## Si-rich antiphase boundary on (0 0 1) with displacement vector 1/3[0 0 1] in C11b WSi2
r²SCAN results
excess volume per area (against the perfect crystal with as many atoms): -0.18 Å
minimum Si-Si internuclear distance: 2.42 Å
minimum Si-W distance: 2.57 Å
minimum W-W internuclear distance: 3.21 Å

## asymmetric tilt GB with tilt axis [110], misorientation angle 12.7° and boundary planes (-6 6 7) and (-7 7 5) in CsCl-type NiAl
r²SCAN results
excess volume per unit area: 0.22 Å
minimum Al-Al internuclear distance: 2.52 Å
minimum Al-Ni distance: 2.27 Å
minimum Ni-Ni internuclear distance: 2.37 Å